Simulation summary

With scalar-relativistic r2SCAN, we obtain for the S + Cr system (two neutral atoms in free space) (most stable electronic state found, E = 0 for the dissociated atoms) (remark: not checked against measurements) an interaction energy at a separation of 1.1 Å of 40.73 eV, an interaction energy at a separation of 1.2 Å of 25.74 eV, an interaction energy at a separation of 1.3 Å of 15.45 eV, an interaction energy at a separation of 1.4 Å of 8.604 eV, an interaction energy at a separation of 1.5 Å of 3.896 eV and an interaction energy at a separation of 1.6 Å of 0.781 eV.
Calculations on the B + P system (two neutral atoms in free space) (most stable electronic state found, E = 0 for the dissociated atoms) with scalar-relativistic MP2 (remark: not checked against measurements) yield an interaction energy at a separation of 0.35 Å of 587.0 eV, an interaction energy at a separation of 0.4 Å of 418.7 eV, an interaction energy at a separation of 0.45 Å of 304.3 eV, an interaction energy at a separation of 0.5 Å of 225.5 eV, an interaction energy at a separation of 0.6 Å of 131.4 eV and an interaction energy at a separation of 0.7 Å of 82.13 eV.
With scalar-relativistic LDA, we obtain for the V + Br system (two neutral atoms in free space) (most stable electronic state found, E = 0 for the dissociated atoms) (remark: not checked against measurements) an interaction energy at a separation of 0.6 Å of 756.2 eV, an interaction energy at a separation of 0.7 Å of 462.1 eV, an interaction energy at a separation of 0.8 Å of 288.6 eV, an interaction energy at a separation of 0.9 Å of 180.5 eV, an interaction energy at a separation of 1 Å of 113.2 eV and an interaction energy at a separation of 1.1 Å of 72.38 eV.
Calculations on the B + W system (two neutral atoms in free space) (most stable electronic state found, E = 0 for the dissociated atoms) with scalar-relativistic Hartree-Fock (remark: not checked against measurements; lacks spin-orbit coupling, which matters here) yield an interaction energy at a separation of 1.3 Å of 10.46 eV, an interaction energy at a separation of 1.4 Å of 6.393 eV, an interaction energy at a separation of 1.5 Å of 3.720 eV, an interaction energy at a separation of 1.6 Å of 2.076 eV and an interaction energy at a separation of 1.8 Å of 0.027 eV.